We ran PBE on Sc₅AlN₆ in C2/m, no. 12 and found that its distance from aluminum to the closest atom in its first coordination shell is 2.168 Å and its maximum first-shell Al–neighbour separation r_max is 2.172 Å. When InAl3O6 in Cm is calculated with PBEsol, the distance from aluminum to the closest atom in its first coordination shell is 1.754 Å and the maximum first-shell Al–neighbour separation r_max is 2.058 Å. When In₅AlN₄P₂ in Cm, no. 8 is calculated with PBE, the distance from aluminum to the closest atom in its first coordination shell is 1.893 Å and the maximum first-shell Al–neighbour separation r_max is 2.039 Å. We ran r2SCAN on IrCu₂Al₆ in P2/m, no. 10 and found that its distance from aluminum to the closest atom in its first coordination shell is 2.474 Å and its maximum first-shell Al–neighbour separation r_max is 3.009 Å. When Ga₃AlN₄ in Pm, no. 6 is calculated with PBE, the distance from aluminum to the closest atom in its first coordination shell is 1.906 Å and the maximum first-shell Al–neighbour separation r_max is 1.918 Å. When Y₆InAlN₈ in C2/m, no. 12 is calculated with PBEsol, the distance from aluminum to the closest atom in its first coordination shell is 2.188 Å and the maximum first-shell Al–neighbour separation r_max is 2.261 Å. We ran PBE on AlB₇N₈ in Cm, no. 8 and found that its distance from aluminum to the closest atom in its first coordination shell is 1.771 Å and its maximum first-shell Al–neighbour separation r_max is 1.814 Å. When Ga₇AlP₆Sb₂ in Pm, no. 6 is calculated with PBEsol, the distance from aluminum to the closest atom in its first coordination shell is 2.328 Å and the maximum first-shell Al–neighbour separation r_max is 2.568 Å. When AuAlTi2O6 in Pmm2 (at 15 GPa) is calculated with PBEsol (remark: doubtful), the distance from aluminum to the closest atom in its first coordination shell is 1.732 Å and the maximum first-shell Al–neighbour separation r_max is 1.842 Å. When RhCu₂Al₆ in C2/m, no. 12 is calculated with PBE, the distance from aluminum to the closest atom in its first coordination shell is 2.499 Å and the maximum first-shell Al–neighbour separation r_max is 3.063 Å. When AlCu in P21/m is calculated with PBEsol, the distance from aluminum to the closest atom in its first coordination shell is 2.497 Å and the maximum first-shell Al–neighbour separation r_max is 2.947 Å. When CuAl₇ in C2/m, no. 12 is calculated with r2SCAN, the distance from aluminum to the closest atom in its first coordination shell is 2.728 Å and the maximum first-shell Al–neighbour separation r_max is 2.835 Å. We ran LDA on Co₂Ni₅Al₇ in P2/m, no. 10 and found that its distance from aluminum to the closest atom in its first coordination shell is 2.429 Å and its maximum first-shell Al–neighbour separation r_max is 2.870 Å. When CoNiCuAl₃ in Pm, no. 6 is calculated with PBEsol, the distance from aluminum to the closest atom in its first coordination shell is 2.444 Å and the maximum first-shell Al–neighbour separation r_max is 3.068 Å. We ran PBEsol on In2Al2N3As in Cm and found that its distance from aluminum to the closest atom in its first coordination shell is 1.874 Å and its maximum first-shell Al–neighbour separation r_max is 2.035 Å. When PtNi₃Al₄ in Pm, no. 6 is calculated with PBEsol, the distance from aluminum to the closest atom in its first coordination shell is 2.379 Å and the maximum first-shell Al–neighbour separation r_max is 2.955 Å. We ran PBE on Ga₃AlP₂As₂ in Cm, no. 8 and found that its distance from aluminum to the closest atom in its first coordination shell is 2.388 Å and its maximum first-shell Al–neighbour separation r_max is 2.480 Å. When AgCu₂Al₃O₆ in C2/m, no. 12 is calculated with PBEsol, the distance from aluminum to the closest atom in its first coordination shell is 1.865 Å and the maximum first-shell Al–neighbour separation r_max is 1.949 Å. We ran PBE on Ga₂Al₂NP₃ in Pm, no. 6 and found that its distance from aluminum to the closest atom in its first coordination shell is 1.952 Å and its maximum first-shell Al–neighbour separation r_max is 2.302 Å. When Cs₃AlO₃ in P2₁/c, no. 14 is calculated with PBEsol, the distance from aluminum to the closest atom in its first coordination shell is 1.759 Å and the maximum first-shell Al–neighbour separation r_max is 1.843 Å. We ran PBEsol on Ga₂AlPAs₂ in Pm, no. 6 and found that its distance from aluminum to the closest atom in its first coordination shell is 2.400 Å and its maximum first-shell Al–neighbour separation r_max is 2.457 Å. When ScAlO₃ in Cm, no. 8 is calculated with PBEsol, the distance from aluminum to the closest atom in its first coordination shell is 1.807 Å and the maximum first-shell Al–neighbour separation r_max is 2.132 Å. We ran PBEsol on InAlO₃ in C2/m, no. 12 and found that its distance from aluminum to the closest atom in its first coordination shell is 1.757 Å and its maximum first-shell Al–neighbour separation r_max is 1.803 Å. We ran PBEsol on GaAl₄P₅ in Cm, no. 8 and found that its distance from aluminum to the closest atom in its first coordination shell is 2.366 Å and its maximum first-shell Al–neighbour separation r_max is 2.369 Å.